First-principles data

r2SCAN gives Sr₂Pb (P6₃/mmc, #194) a −ε1/ε2 at 300 nm of 0.59, a reflectance at 300 nm of 50 %, a visible light transmission (VLT) at 10 nm film thickness of 20 % and a ΔR between polarizations at 300 nm of 9 points.